Simulation summary

Q: What does DFT-PBEsol give for the neutral point defect V_C in Hf2CSn (R-3m) (28-atom supercell, referenced to the pure elements)?
A: The formation energy E_f is 3.12 eV.

Q: What does SevenNet-l3i5 (machine-learned potential) give for the point defect Pb_Al in RuFeAl2 (Fm-3m) (1 in every 16 substituted)?
A: The ΔE_sub is 2.96 eV.

Task: estimate the HISS result for Cu3Al (11-20) (P3m1) (d_slab = 6.6 Å).
Answer: E_vac − EF 4.34 eV

Q: What does DFT (r2SCAN) give for tantalum hemicarbide (Ta2C) (Pnma)?
A: The formation energy is -0.72 eV atom⁻¹.
Experiment gives Ta2C (P-3m1) a formation enthalpy of -51 kcal/mol (298 K).

Q: What does DFT-PBEsol give for Zr6GeSb2 (10-10) (P-62m) (d_slab = 6.5 Å)?
A: The density of states within about 0.2 eV of the Fermi energy is 1.079 states/eV per atom.

Q: What does AM05 give for the point defect Pb_Bi in Ni2In2Bi (P3m1) (1 in every 6 substituted) (remark: doubtful: it includes the strain energy of another functional's geometry)?
A: The ΔE_sub is -0.04 eV.

Task: estimate the hybrid DFT (HSE06) result for Cs5H4Br (010) (C2/m) (d_slab = 9.1 Å).
Answer: calculated band-gap energy 3.09 eV

Q: What does DFT-PBEsol give for Sc2InN3 (010) (C2/c) (d_slab = 9.6 Å)?
A: The specific surface energy is 2.15 J m⁻².